Formula  Symmetry  Case  Theory  Remark  Result
HfSb$_2$  I4/mcm, No. 140  (101) surface plane, thickness t = 9.0 Å  optB88-vdW  doubtful: it includes the strain energy of another functional's geometry  surface energy σ 0.82 J/m2
Al$_6$N$_2$P$_3$As  Cm, No. 8  -  optB86b-vdW  -  calculated largest E$_g$ near the Fermi energy 0.678 eV; calculated ε(lowest unoccupied) − ε(highest occupied) 0.678 eV
GaYI$_4$  C2/m, No. 12  2D sheet, 1L  TASK  -  valence band maximum below the vacuum level 5.55 eV
ZrAu6Ag  C2/m  neutral Ag vacancy, 32-atom cell  DFT-LDA  -  density of states N(E) averaged over approximately E$_F$ ± 0.4 eV 0.421 states/eV per atom